DFT results

Crystal & System & Functional & Remark & Result \\
\hline
InGaZnO$_{4}$ (amorphous) & O atom (bonded to 1 In and 2 Ga; 2.67 Å from the defect) at interstitial H (charge -1; as H on metal; nearest metals In at 1.9 Å, Ga at 2.0 Å, Zn at 2.6 Å, Ga at 3.1 Å and Zn at 3.4 Å) & HSE06 on r2SCAN geometries & such values missed their lab check; a learned potential made the glass; usually not the lowest form at this charge & ¹⁷O quadrupole coupling C_Q (eQV_zz/h) 4.69 MHz \\
a-In-Ga-O (cation ratio In:Ga = 1:2) & O atom (bonded to 2 Ga; to 1 In and 2 Ga without the defect; 3.16 Å from the defect) at an O vacancy holding two H (charge 0; as two H on metals; the missing O was bonded to 1 In and 2 Ga; nearest metals Ga at 1.9 Å, In at 2.4 Å, In at 3.1 Å, Ga at 3.3 Å and Ga at 3.4 Å) & HSE06 on r2SCAN geometries & such values missed their lab check; a learned potential made the glass; includes a lasting rearrangement of the glass & ¹⁷O quadrupole coupling C_Q (eQV_zz/h) -4.76 MHz \\
amorphous multicomponent oxide with In, Ga and Zn cations in a mole ratio of 3:1:2 & O atom (bonded to 2 In, 1 Ga and 1 Zn; 3.38 Å from the defect) at interstitial H (charge -1; as H on metal; nearest metals Ga at 1.8 Å, In at 1.8 Å, Zn at 2.9 Å, In at 3.0 Å and In at 3.3 Å) & r²SCAN & such values missed their lab check; a learned potential made the glass; usually not the lowest form at this charge & ¹⁷O quadrupole coupling C_Q (eQV_zz/h) 3.20 MHz; electric-field-gradient (EFG) asymmetry η 0.71 \\
amorphous multicomponent oxide with In, Ga and Zn cations in a mole ratio of 2:1:1 & O atom (bonded to 1 In, 1 Ga and 2 Zn; 2.75 Å from the defect) at interstitial H (charge -1; as H on metal; nearest metals Zn at 1.6 Å, Zn at 1.7 Å, In at 2.6 Å, Ga at 2.9 Å and Zn at 3.2 Å) & LAK on r2SCAN geometries & such values missed their lab check; a learned potential made the glass; usually not the lowest form at this charge; includes a lasting rearrangement of the glass; the sign means little, as η is near 1 & ¹⁷O quadrupole coupling C_Q (eQV_zz/h) 1.79 MHz \\
amorphous multicomponent oxide with In, Ga and Zn cations in a mole ratio of 10:1:1 & O atom (of a hydroxyl; neighbours In at 2.12 Å (which has 6 O), In at 2.27 Å (5 O), In at 2.31 Å (6 O); H at 1.002 Å; 1.0 Å from the defect) at interstitial H (charge +1; as a hydroxyl; nearest metals In at 2.7 Å, In at 2.7 Å, In at 2.8 Å, In at 2.8 Å and In at 2.9 Å) & HSE06 on r2SCAN geometries & such values missed their lab check; a learned potential made the glass & ¹⁷O quadrupole coupling C_Q (eQV_zz/h) -4.00 MHz; electric-field-gradient (EFG) asymmetry η 0.34 \\
amorphous multicomponent oxide with In, Ga and Zn cations in a mole ratio of 4:2:3 & O atom (bonded to 4 In at 2.19 to 2.29 Å), defect-free, melt-quenched sample 1 & LAK on r2SCAN geometries & such values missed their lab check; a learned potential made the glass & ¹⁷O quadrupole coupling C_Q (eQV_zz/h) 1.76 MHz \\
amorphous multicomponent oxide with In, Ga and Zn cations in a mole ratio of 1:3:2 & O atom (bonded to 2 In and 1 Ga; 3.17 Å from the defect) at interstitial H (charge -1; as a hydroxyl; nearest metals Zn at 2.4 Å, Zn at 2.5 Å, Zn at 2.8 Å, In at 2.9 Å and Ga at 2.9 Å) & LAK on r2SCAN geometries & such values missed their lab check; a learned potential made the glass; metals trap two of the electrons, and in HSE06 such forms are almost never as stable as charge +1 & ¹⁷O quadrupole coupling C_Q (eQV_zz/h) 3.89 MHz \\